Calculations on TaNiB2 (Pnma) with r2SCAN + spin-orbit coupling (remark: The undoped crystal's own electrons and holes change the coefficient by 10 μV/K or more up to 10²¹ per cm³ at 300 K, up to 10²¹ at 600 K and up to 10²¹ at 900 K, and the second set's often at heavier doping and lower temperature too. Those values hang on the overlap, and on giving electrons and holes the same relaxation time. r2SCAN can close a real gap. HSE06 gives these bands no gap) yield a undoped Seebeck coefficient (a, 300 K) of 0 μV/K, a undoped Seebeck coefficient (a, 600 K) of -1 μV/K and a undoped Seebeck coefficient (a, 900 K) of -4 μV/K.
With r2SCAN + spin-orbit coupling, we obtain for orthorhombic Ti4Mn3Co (Pmmm, No. 47) an orbital moments (spins along b, Co) of 0.045 μB.